First-principles data

crystal  symmetry  method  result
ordered Na2AgI2.5Cl0.5  #12  DFT (PBEsol)  formation energy -1.08 eV per atom
TaV3B4  P-1  BEEF-vdW  near-Fermi-level density of states (DOS, window half-width ≈ 0.4 eV) 0.323 states/eV per atom